Formula; Space group; System; Method; Remark; Result
LiNaAlGaS4; I-4, tetragonal; -; GGA-PBEsol; -; E_f -1.11 eV per atom
Sr2CuGa3; Pmm2, orthorhombic; -; r²SCAN; -; "crystal density 4.997 g/cm^3; mean nearest-neighbour distance 2.785 Å; lattice constant a 4.290 Å; b 4.587 Å; length of lattice vector c 7.566 Å; average distance from the Cu site to its 3 nearest neighbors 2.484 Å"
TiMo5IrAg; Pmm2, orthorhombic; -; PBEsol+DMFT; -; "highest long-lived on-site d-electron moment in the paramagnetic (PM) phase 0.150 μ_B; largest instantaneous d-shell moment m_inst 1.780 μ_B; quasiparticle mass enhancement 1.127"
NaLiMgCl4; P2/m, monoclinic; -; GGA-PBEsol; -; volume per atom 21.4 Å^3/atom
MgRhCuGa; F-43m, cubic; -; PET-OMAD-S (machine-learned potential); -; volume per atom 13.7 Å^3/atom
SrCaCdS3; C2/c, monoclinic; -; MACE-MPA-0+D3(BJ) (machine-learned potential); -; E_f -1.73 eV per atom
Ag2SnH6; Fm-3m, cubic; -; LDA+SOC; -; mean density of states in a window of roughly ±0.2 eV centred on EF 0.229 states/eV per atom
AgAl3P2Se2; P-4m2, tetragonal; -; LDA; -; volume per atom 21.8 Å^3/atom
PbC2N2S2; C2/c, monoclinic; -; N12-SX; -; calculated Eg 3.58 eV
TiSn3S6Se2; C2/m, monoclinic; -; rev-vdW-DF2; doubtful: the gap is so narrow that the bands may be crossed or inverted; calculated min. direct gap 0.078 eV
Al3PSb2; P3m1, trigonal; -; GGA-PBEsol; without LO-TO splitting; maximum zone-center phonon frequency (no LO-TO splitting) 413 cm^-1
Ga3BP3Sb; Amm2, orthorhombic; -; HSE; -; volume per atom 19.8 Å^3/atom
MgScNO; P4/mmm; +2.4% uniaxial strain along [001]; r²SCAN; -; volume per atom 10.7 Å^3/atom
Ba2CaSe3; P-3m1, trigonal; -; LDA; without LO-TO splitting; maximum zone-center phonon frequency (no LO-TO splitting) 218 cm^-1
K4SnGeSe2Te2; Pm; -; HSE; -; volume per atom 38.3 Å^3/atom
InSb2O4Br; P4/mmm, tetragonal; -; GGA-PBEsol; -; "directional harmonic mean hole mass ⟨1/mh*⟩⁻¹ 0.688 m_0; G_VRH 42.61 GPa; Hill Young's modulus EH 109.2 GPa; elastic stiffness constant C11 182.7 GPa; elastic stiffness constant C12 119.1 GPa"